Simulation summary

formula  system  functional  Eb for (Mg_Hf–Mg_Hf)^-2 formed from Mg_Hf^-2 + Mg_Hf^0 (positive if bound) [eV]
baddeleyite-type hafnium oxide  Mg_Hf-Mg_Hf associate  r²SCAN  0.64